First-principles data

Formula; Symmetry; Case; Functional; γ_surf [J/m^2]
SiF; P-3m1, No. 164; (0001) face; r²SCAN+rVV10; 0.1
NaSr6Mg23; Fm-3m, No. 225; (211) face; r²SCAN; 0.7
P4S6; P21/c, No. 14; (11-1) face; r²SCAN+rVV10; 0.1
BaHg5; P6/mmm, No. 191; (10-12) face; r²SCAN; 0.4
Nb2Mo2O11; P-1, No. 2; (010) face; r²SCAN+U; 0.4
Cs6TlGaSb4; P-1, No. 2; (001) face; r²SCAN; 0.1
Ta5W4B2; Cmmm, No. 65; (061) face; r²SCAN; 3.6
BiSbTe4; P3m1, No. 156; (0001) face; r²SCAN; 0.0
SrCaSn2O6; Pmc21; (011) surface; r²SCAN; 1.4
NbO-type MoN; -; (100) face; r²SCAN; 1.8
Te3Se3; R3, No. 146; (0001) face; r²SCAN+rVV10; 0.3
SrNiAl4Si2; R-3m, No. 166; (10-14) face, NM calculation; r²SCAN; 1.0
Ni4Bi3; Cmcm, No. 63; (100) face, NM calculation; r²SCAN+rVV10; 0.8
Sc4TiO8; Cm; (010) surface; r²SCAN; 0.9
Fe2Zn; Immm, No. 71; (110) face; r²SCAN; 1.8
AgGeAsSe3; Cc, No. 9; (010) face; r²SCAN; 0.2